Simulation summary

| Formula | Space group | System | Theory | Remark | Result |
|---|---|---|---|---|---|
| MgAl<sub>2</sub>SiN<sub>4</sub> | Pmn2<sub>1</sub> | - | a fit to the RPA's screening (on r2SCAN's bands) | - | inverse screening length μ 1.39 Å⁻¹ |
| barium cerium oxide (Ba<sub>2</sub>Ce<sub>2</sub>O<sub>5</sub>) | Pbam | - | r2SCAN meta-GGA | - | V/N 19.6 Å³/atom |
| ErPdGa<sub>2</sub> intermetallic | Cmcm | - | r2SCAN meta-GGA | - | bulk modulus B 112 GPa |
| lutetium cobalt tantalum oxide (Lu<sub>12</sub>CoTa<sub>3</sub>O<sub>28</sub>) | C2 | - | PBE0 | the magnetic order is undecided | net spin moment 0.05 μB/atom |
| dysprosium platinum aluminum silicide (Dy<sub>2</sub>PtAl<sub>4</sub>Si<sub>2</sub>) | I4/mmm | (103) facet | r2SCAN meta-GGA | - | γ<sub>surf</sub> 1.43 J m⁻² |
| magnesium copper germanide (Mg<sub>2</sub>Cu<sub>3</sub>Ge) | P6<sub>3</sub>/mmc | - | r2SCAN meta-GGA | - | bulk modulus B 104 GPa |
| sodium copper antimonide (NaCu<sub>3</sub>Sb<sub>2</sub>) | R-3m | (0001) facet, slab: large | r2SCAN meta-GGA | - | energy of adsorption of CO (r²SCAN meta-GGA) -0.28 eV |
| MnP-type molybdenum monoarsenide | Pnma | - | DFT (PBEsol) | - | V/N 15.9 Å³/atom |
| Ba<sub>2</sub>TeBr<sub>2</sub> | Pnma | - | a fit to the RPA's screening (on r2SCAN's bands) | - | inverse screening length μ 1.16 Å⁻¹ |
| magnesium gallium tin nitride (MgGa<sub>2</sub>SnN<sub>4</sub>) | Pmn2<sub>1</sub> | (100) facet | r2SCAN+rVV10 | - | γ<sub>surf</sub> 2.00 J m⁻² |
| NbW2B4 | Immm | - | r2SCAN meta-GGA | - | crystal elongation from the Wulff construction 1.09; equilibrium morphology flatness 1.06; mean specific surface energy of the Wulff polyhedron 2.28 J m⁻²; formation energy at a particle size of 5 nm -0.345 eV atom⁻¹; equilibrium morphology sphericity 0.90 |
| Sc<sub>4</sub>Te<sub>4</sub>Se | I4/m | - | r2SCAN meta-GGA | - | elastic shear modulus 36 GPa; elastic modulus 88 GPa |
| NaSbTe2 | R-3m | - | r2SCAN meta-GGA | - | formation energy from the elements -0.54 eV atom⁻¹ |
| TaNb4C4 | I4/m | interstitial F | r2SCAN meta-GGA | with one C atom pushed out of its site | volume occupied by a single inserted F atom 7.0 Å³ |
| potassium platinum antimonide (KPtSb<sub>2</sub>) | Cmcm | (110) facet | r2SCAN+rVV10 | - | work function φ 3.02 eV |
| calcium zinc oxide (Ca<sub>2</sub>ZnO<sub>3</sub>) | C2/c | - | r2SCAN meta-GGA | - | bulk modulus B 96 GPa |